First-principles data

Formula, Space group, Case, Theory, Remark, Surface energy [J/m2]
Cu₄Ge₂Ti₃(101̄0), "P6̄2m, hexagonal", 5.3 Å film, HSE06 hybrid DFT, doubtful: it includes the strain energy of another functional's geometry, 2.13
Pd₄RuTi₃(110), "P4/mmm, tetragonal", 4.5 Å film, GGA-PBEsol, -, 1.88
ScZr2Au6, C2/m, "(010) surface, 23.0 Å film", HISS, doubtful: it includes the strain energy of another functional's geometry, 1.09
CeRu₄Sn₆(001), "I4̄2m, tetragonal", 9.7 Å film, DFT-LDA, doubtful: it includes the strain energy of another functional's geometry, 1.58
B₄TiZr(112̄0), "P6/mmm, hexagonal", 7.7 Å film, r2SCAN meta-GGA, -, 3.77
Ni2AgIn2, P-3m1, "(0001) surface, 10.4 Å film", GGA-PBEsol, -, 1.16
Fe₄MnNi(010), "Amm2, orthorhombic", 7.1 Å film, GGA-PBEsol, -, 2.71
YRuO3, Pnma, "(001) surface, 10.2 Å film", HSE06 hybrid DFT, doubtful: it includes the strain energy of another functional's geometry, 1.72
Ba5As2, C2/c, "(001) surface, 8.6 Å film", r2SCAN meta-GGA, -, 0.44
Ge₃La₂O₂Sc₄(101), "I4/mmm, tetragonal", 4.2 Å film, r2SCAN+rVV10, -, 1.35
Hg₂ORb₄(110), "C2/m, monoclinic", 12.4 Å film, GGA-PBEsol, -, 0.15
Al₅NbNi₄(110), "P4/mmm, tetragonal", 8.1 Å film, r2SCAN+rVV10, -, 2.08